According to transition-state theory on HSE06-D3(BJ)//r2SCAN+rVV10 with a CCSD(T) cluster correction, the etch step (*Si)3SiBr + H2O(g) + H2O(g) → (*Si)3Si(OH) + HBr(g) + H2O(g) (H2O replacing Br, with a second H2O as the proton's relay) on Si(111), with one Br on each top Si atom (1.15 nm² cell) (remark: r2SCAN+rVV10 missed its lab check on barriers) has a log10 of the elementary-step rate constant in s⁻¹ from the adsorbed state at T = 25 °C of -21.9, a log10 of the elementary-step rate constant in s⁻¹ from the adsorbed state at T = 250 °C of -9.4 and a log10 of the elementary-step rate constant in s⁻¹ from the adsorbed state at T = 600 °C of -2.9.
According to transition-state theory on HSE06-D3(BJ)//r2SCAN+rVV10, the etch step (*O)3SiCl + H2O(g) → (*O)2SiCl(OH) + *OH (H2O breaking the Si-O back bond) on hydroxylated (101) face of α-cristobalite (SiO2) bearing 4.9 Q³ silanols per nm² (1.63 nm² cell) (remark: r2SCAN+rVV10 missed its lab check on barriers; a higher saddle may lie on the way) has a log10 of the elementary-step rate constant in s⁻¹ from the adsorbed state at T = 25 °C of -17.7, a log10 of the elementary-step rate constant in s⁻¹ from the adsorbed state at T = 250 °C of -4.7 and a log10 of the elementary-step rate constant in s⁻¹ from the adsorbed state at T = 600 °C of 2.1.
According to transition-state theory on rev-vdW-DF2//r2SCAN+rVV10, the reaction CCTBA → CO* + C11H10Co2O5* (dissociative adsorption) on m-HfO2(-111) (clean) (1.31 nm² cell) (remark: r2SCAN+rVV10 missed its lab check on barriers; a higher saddle may lie on the way; a lower path may exist; a more strongly bound state lies off this path) has a log10 k_ads→TS (k in s⁻¹) at 100 °C of -20.0, a log10 k_ads→TS (k in s⁻¹) at 200 °C of -12.8, a log10 k_ads→TS (k in s⁻¹) at 300 °C of -8.1 and a log10 k_ads→TS (k in s⁻¹) at 400 °C of -4.8.
According to transition-state theory on RPBE//r2SCAN+rVV10, the etch step (*N)3Si(NH2) + HCl(g) → (*N)3SiCl + NH3(g) (HCl replacing NH2) on β-Si3N4(10-10) with a mixed termination of 4.5 NH2 nm⁻² and 4.5 NH nm⁻² (1.32 nm² cell) (remark: r2SCAN+rVV10 missed its lab check on barriers; a higher saddle may lie on the way; a lower path may exist; a proton is already shared or passed in the adsorbed state; the saddle covers only a later part of the step) has a log10 of the elementary-step rate constant in s⁻¹ from the adsorbed state at T = 25 °C of -11.9, a log10 of the elementary-step rate constant in s⁻¹ from the adsorbed state at T = 250 °C of -1.4 and a log10 of the elementary-step rate constant in s⁻¹ from the adsorbed state at T = 600 °C of 4.2.
According to transition-state theory on RPBE//r2SCAN+rVV10, the reaction O-InCl2* + H2O → O-InCl(OH)* + HCl (co-reactant's ligand exchange; following O-H* + InCl3 → O-InCl2* + HCl; the grafted In is bonded to one O and one OH of the surface) on hydroxylated rutile-SnO2(110) carrying 4.7 terminal OH nm⁻² and 4.7 bridging OH nm⁻² (1.29 nm² cell) (remark: r2SCAN+rVV10 missed its lab check on barriers; sensitive to the slab's thickness) has a log10 k_ads→TS (k in s⁻¹) at 300 °C of 3.9 and a log10 k_ads→TS (k in s⁻¹) at 400 °C of 5.2.
At the transition-state theory on rev-vdW-DF2//r2SCAN+rVV10 level, the etch step *GaF2 + *O + HF(g) + H2O(g) → *GaF2-F + *O-H + H2O(g) (HF splitting its H-F bond over GaF2 and O, with H2O as the proton's relay) on β-Ga2O3(010) fluorinated to 2.9 terminal F and 8.7 bridging F per nm² (at a site with one Ga that starts bonded to F at 1.75, F at 1.99, O at 1.87, O at 1.87 and O at 2.05 Å, 1.37 nm² cell) (remark: not checked against measurements; a barrierless path may exist; a higher saddle may lie on the way; the products lie above the transition state; the surface is metastable, as it has a lower form) shows a log10 of the elementary-step rate constant in s⁻¹ from the adsorbed state at T = 25 °C of -7.5, a log10 of the elementary-step rate constant in s⁻¹ from the adsorbed state at T = 250 °C of 1.3 and a log10 of the elementary-step rate constant in s⁻¹ from the adsorbed state at T = 600 °C of 6.0.
According to transition-state theory on r2SCAN+rVV10, the reaction F* + H* → HF(g) (recombinative desorption) at facing atoms of two dimer rows (Ge-F and Ge-H) on otherwise uncovered germanium (001) surface with 2×1 periodicity (2.56 nm² cell) (remark: this method missed its lab check on barriers) has a log10(k/s⁻¹) at 300 °C of -1.7, a log10(k/s⁻¹) at 400 °C of 0.5 and a log10(k/s⁻¹) at 500 °C of 2.2.
According to transition-state theory on rev-vdW-DF2//r2SCAN+rVV10, the etch step HF(g) → F (on 1 In) + H (on 1 P) (HF splitting its H-F bond, starting over In and P) on clean InP(110) surface (1.47 nm² cell) (remark: not checked against measurements) has a log10 of the elementary-step rate constant in s⁻¹ from the adsorbed state at T = 25 °C of 10.5, a log10 of the elementary-step rate constant in s⁻¹ from the adsorbed state at T = 250 °C of 11.3 and a log10 of the elementary-step rate constant in s⁻¹ from the adsorbed state at T = 600 °C of 11.7.
At the transition-state theory on r2SCAN+rVV10 level, the reaction ZnEt2 → ZnEt* + Et* (dissociative adsorption) on clean InAs(110) (1.57 nm² cell) (remark: this method missed its lab check on barriers) shows a log10 k_ads→TS (k in s⁻¹) at 100 °C of 7.8, a log10 k_ads→TS (k in s⁻¹) at 200 °C of 8.8, a log10 k_ads→TS (k in s⁻¹) at 300 °C of 9.4 and a log10 k_ads→TS (k in s⁻¹) at 400 °C of 9.8.
According to transition-state theory on RPBE//r2SCAN+rVV10, the etch step (*Ge)2(*GeH)Si(OH) + HF(g) + HF(g) → (*Ge)2SiF(OH) + *GeH2 + HF(g) (HF breaking the Si-Ge dimer bond, with a second HF as the proton's relay) on Si0.5Ge0.5(100) with each Si–Ge dimer capped by OH at Si and H at Ge, alternating sides along the row (at the Si that starts bonded to O at 1.66, Ge at 2.39, Ge at 2.39 and Ge at 2.46 Å, whose 2.46 Å bond breaks, 1.22 nm² cell) (remark: r2SCAN+rVV10 missed its lab check on barriers; a higher saddle may lie on the way; one random arrangement of the alloy) has a log10 of the elementary-step rate constant in s⁻¹ from the adsorbed state at T = 25 °C of -9.1, a log10 of the elementary-step rate constant in s⁻¹ from the adsorbed state at T = 250 °C of 0.2 and a log10 of the elementary-step rate constant in s⁻¹ from the adsorbed state at T = 600 °C of 5.2.
At the transition-state theory on RPBE//r2SCAN+rVV10 level, the ligand transfer F* + GaCl3 → Cl* + GaFCl2, which hands Cl to a top In atom (originally bonded to 6 F) on InF3(01-12) facet (1.17 nm² cell) (remark: r2SCAN+rVV10 missed its lab check on barriers; a higher saddle may lie on the way) shows a log10 k_ads→TS (s⁻¹) at 150 °C, adsorbed state as reactant of -1.2, a log10 k_ads→TS (s⁻¹) at 250 °C, adsorbed state as reactant of 1.2 and a log10 k_ads→TS (s⁻¹) at 350 °C, adsorbed state as reactant of 2.9.
At the transition-state theory on HSE06-D3(BJ)//r2SCAN+rVV10 level, the ligand transfer F* + Si(CH3)4 → CH3* + SiF(CH3)3, which hands CH3 to a top Pb atom (originally bonded to 7 F) on (111) surface of β-PbF2 (1.35 nm² cell) (remark: r2SCAN+rVV10 missed its lab check on barriers; a lower path may exist; a surface atom is also pulled from its site) shows a log10 k_ads→TS (s⁻¹) at 150 °C, adsorbed state as reactant of -9.3, a log10 k_ads→TS (s⁻¹) at 250 °C, adsorbed state as reactant of -5.2 and a log10 k_ads→TS (s⁻¹) at 350 °C, adsorbed state as reactant of -2.4.
According to transition-state theory on HSE06-D3(BJ)//r2SCAN+rVV10, the reaction O-H* + (O)2SiH2* → (O)3SiH* + H2 (later ligand exchange; following O-H* + SiH2Cl2 → O-SiH2Cl* + HCl and then O-H* + O-SiH2Cl* → (O)2SiH2* + HCl; the grafted Si is bonded to two O of the surface) on hydroxylated α-Al2O3 (0001) with a bridging OH density of 15.3 nm⁻² (1.37 nm² cell) (remark: r2SCAN+rVV10 missed its lab check on barriers) has a log10 of the barrier-crossing rate constant (k in s⁻¹) at 100 °C of -3.5, a log10 of the barrier-crossing rate constant (k in s⁻¹) at 200 °C of -0.1, a log10 of the barrier-crossing rate constant (k in s⁻¹) at 300 °C of 2.1 and a log10 of the barrier-crossing rate constant (k in s⁻¹) at 400 °C of 3.6.
According to transition-state theory on rev-vdW-DF2//r2SCAN+rVV10, the ligand transfer F* + AlCl(CH3)2 → CH3* + AlFCl(CH3), which hands CH3 to a top Ga atom (originally bonded to 3 N and 3 F) on GaN(0001) with 75 % F coverage relative to top-layer Ga (1.40 nm² cell) (remark: r2SCAN+rVV10 missed its lab check on barriers; a barrierless path may exist; a bond has opened before the start, over an unknown barrier; other bonds change too; the polar slab has an unscreened field; the products lie above the transition state) has a log10 k_ads→TS (s⁻¹) at 150 °C, adsorbed state as reactant of 10.3, a log10 k_ads→TS (s⁻¹) at 250 °C, adsorbed state as reactant of 10.7 and a log10 k_ads→TS (s⁻¹) at 350 °C, adsorbed state as reactant of 11.0.